First-principles data

Crystal & Symmetry & Functional & Remark & Result & experiment \\
\hline
Co4NiPt3 & I4/mmm, No. 139 & r²SCAN & - & formation energy per atom -0.10 eV per atom & - \\
Mg3NTe2 & I4/mmm, No. 139 & r2SCAN+rVV10 & - & net magnetization 0.00 μB/atom & - \\
Ni9N & R3, No. 146 & r²SCAN & the magnetic order is undecided & site magnetic moment (max.) 0.84 Bohr magnetons; magnetisation μ_0M 0.38 T; absolute spin polarisation at the Fermi level 44 %; energy gain of the FM state over the most stable alternative spin configuration 0.0 meV per magnetic atom & - \\
Cd4NiO5 & C2/m, No. 12 & r2SCAN+U & - & site magnetic moment (max.) 1.71 Bohr magnetons; magnetisation μ_0M 0.00 T; energy gain of the FM state over the most stable alternative spin configuration -1 meV per magnetic atom & - \\
InMo3N5 & Cmcm, No. 63 & r²SCAN & the magnetic order is undecided & net magnetization 0.11 μB/atom & - \\
SrAg3GaSe4 & P1, No. 1 & r²SCAN & - & formation energy per atom -0.75 eV per atom & - \\
manganese(II) selenide & P4/nmm, No. 129 & r²SCAN & - & calculated density 4.49 g/cm³; E_coh per atom 3.78 eV per atom & MnSe (Fm-3m): density = 5.45 g/cm³; MnSe (α, Fm-3m): cohesive energy = 697.9 kJ/mol (0 K, mass spectrometry) \\
MnV4O5 & C2/m, No. 12 & r2SCAN+U & - & site magnetic moment (max.) 4.18 Bohr magnetons; energy gain of the FM state over the most stable alternative spin configuration -253 meV per magnetic atom & - \\